{"compound": "a-Ga-Zn-O (cation ratio Ga:Zn = 5:1)", "system": "Ga atom (neighbours O at 1.87, 1.89, 1.99, 2.04 and 2.09 Å; nearest metal Ga at 2.80 Å; 2.22 Å from the defect) at an O vacancy holding two H (charge +1; as two H on metals; the missing O was bonded to 2 Ga and 1 Zn; nearest metals Ga at 1.8 Å, Ga at 2.2 Å, Zn at 2.3 Å, Ga at 2.9 Å and Ga at 3.2 Å)", "method": "LAK on r2SCAN geometries", "remark": "a learned potential made the glass; the structure isn't a minimum in HSE06; the isotropic part lacks core polarization; this form is never the stable one in HSE06", "A_iso(⁶⁹Ga) [MHz]": -16.6, "⁶⁹Ga principal hyperfine coupling (smallest in magnitude) [MHz]": -13.3, "⁶⁹Ga HFC tensor principal value of intermediate magnitude [MHz]": -17.7, "largest-magnitude principal value of the ⁶⁹Ga hyperfine tensor [MHz]": -18.7}